Computed values

Calculations on wurtzite GaN with In on 8.33% of the cation sites ((0001) film at +3% biaxial strain, one quasi-random Ga44In4N48 cell) with LDA (remark: the same calculation in r2SCAN+rVV10 missed its lab check) yield a basal-plane high-frequency permittivity ε∞,11, 3 ∥ c of 6.18 and an electronic dielectric constant along [0001] of 6.13. With r²SCAN, we obtain for Cu (copper) (space group Fm-3m) (pulled along [100] under a steady isostatic pressure of 4 GPa, otherwise free to deform, stress and strain zeroed after pressurization) (remark: past the first instability in r2SCAN) a Cauchy stress at 25% tensile strain of 27.6 GPa, a Cauchy stress at 27.5% tensile strain of 29.1 GPa, a Cauchy stress at 30% tensile strain of 30.3 GPa, a Cauchy stress at 32.5% tensile strain of 31.1 GPa, a Cauchy stress at 35% tensile strain of 31.7 GPa and a Cauchy stress at 37.5% tensile strain of 31.9 GPa. With dielectric-dependent range-separated hybrid r²SCAN, we obtain for the C_B–H_ad complex in free-standing monolayer h-BN (remark: a charge is only barely stable; such values missed their lab check) a (-1/0) CTL above the VBM of 7.68 eV and a vacuum-referenced (0/-1) charge transition level of -0.16 eV. Calculations on wurtzite AlN:Sc with 50% cation substitution and Sc columns running along the c axis (Al24Sc24N48 cell relaxed to zero stress, spatially uniform P reversal passing through the layered hexagonal configuration) with r²SCAN (remark: the same calculation in r2SCAN+rVV10 missed its lab check; real films switch at far lower fields) yield an intrinsic coercive field from the maximum slope of the switching path, forward of 8.0 MV/cm and an intrinsic coercive field from max. dE/dP along the path, backward switching of 8.0 MV/cm. Calculations on In/Nb co-substituted HfO2 (monoclinic, P21/c) with cation fractions of 12.5% and 12.5%, respectively (relaxed lattice parameters and positions (zero stress), one Hf24In4Nb4O64 SQS, no configurational averaging) with HSE06 yield a one third of the trace of the static dielectric tensor at fixed strain of 18.9, a minimum principal static dielectric constant (clamped, constant strain) of 15.3, a median principal value of the static relative permittivity tensor, constant strain of 19.8 and a highest principal component of the static clamped-strain permittivity of 21.5. Calculations on a single hafnium atom adsorbed on the Al/Hf-terminated (111) face of HfAl in the CrB structure (unreconstructed surface, lowest-energy termination) with GGA-PBEsol (remark: not checked against measurements; its lowest form is Hf on Al's site plus Al adatom) yield an effective formation energy with chemical potentials set by the stoichiometric bulk crystal at 300 °C of 1.13 eV. With r²SCAN+rVV10//rev-vdW-DF2, we obtain for Rh(cyclo-CCHCHCHCH)(C2H4)2 adsorbed on the Rh(211) surface (remark: the same calculation in rev-vdW-DF2 missed its lab check; the slab's lower magnetic state isn't used) a formation energy w.r.t. Rh(s) + CH4(g) + H2(g) of 7.14 eV. With HSE06, we obtain for nitrogen on a lattice site (N_Si) in Si (silicon) (total magnetic moment 0 μB for q = +1 and 1 μB for q = 0) (remark: such energies were too low in their lab check) a vertical optical emission energy, conduction band to defect, charge +1 before capture of 0.39 eV, an E_abs for electron photoemission to the conduction band from q = 0 (vertical) of 1.13 eV and a vertical hole photoionization energy of the defect in charge state +1 of 0.75 eV. With optB88-vdW//rev-vdW-DF2, we obtain for the reaction Ru(PhEt)(chd)* → Ru(cyclo[C(CH2CH2)CHCHCHCHCH])(chd)* + H* on Ru(10-15) (PhEt: ethylbenzene, chd: 1,3-cyclohexadiene) (remark: this method puts whole depositions too far uphill; a bond is so stretched that an adsorbate may be little more than its pieces) a ΔE_rxn (species adsorbed separately) of 0.13 eV. With detailed balance with unit sticking on optB88-vdW//rev-vdW-DF2, we obtain for MoOI2 adsorbed on Mo(110) (remark: the same calculation in rev-vdW-DF2 missed its lab check on binding energies; some starts fell apart, so it may be short-lived) a log10 k_des (s⁻¹) at 200 °C of -45.2, a log10 k_des (s⁻¹) at 300 °C of -34.0 and a log10 k_des (s⁻¹) at 400 °C of -26.2. With a collision-limit estimate on ωB97M(2)//PBE0-D3(BJ), we obtain for the gas-phase reaction RuI4 → RuI3 + I (remark: not checked against measurements) a log10 of an upper bound on the high-pressure rate constant in s⁻¹ at 200 °C of -3.8, a log10 of an upper bound on the high-pressure rate constant in s⁻¹ at 300 °C of 0.1 and a log10 of an upper bound on the high-pressure rate constant in s⁻¹ at 400 °C of 2.8. Calculations on reacted AlEt3 (split into C4H10Al (on O) and C2H5 (on Si)) on amorphous SiO2 surface with Si-CH3 species at an areal density of 4.1 nm⁻² (0.69 nm⁻² coverage) with r²SCAN on r²SCAN+rVV10 geometries (remark: one small patch, and a learned potential made the glass; other products may be lower) yield a change in the vacuum energy level from the adsorbate-free to the adsorbate-covered surface of -0.21 eV.